Crystal  Space group  Method  Formation enthalpy [eV/atom]
CsRbLi2Sn2S4  Cm  PBEsol  -1.0